Simulation summary

Crystal & Space group & Case & Method & Remark & Result \\
\hline
BiRuCeO & P4/nmm & - & MACE-MPA-0 (machine-learned potential) & - & atomic volume 19.5 Å³/atom \\
AlAsSiS & P3m1 & - & PET-OMAD-S+D3(BJ) (machine-learned potential) & doubtful: it relaxed to a cell whose proportions differ from the given one's by over 8% & bulk modulus 41 GPa \\
VPSe & Immm & (001) biaxial strain, ε = +1.5% & PBEsol+DMFT & - & highest long-lived on-site d-electron moment in the paramagnetic (PM) phase 0.468 Bohr magnetons; largest instantaneous d-shell moment m_inst 1.873 Bohr magnetons; QP mass enhancement 1.425 \\
ReWO6 & - & two-dimensional (2D) nanosheet & r2SCAN & doubtful & workfunction 6.95 eV \\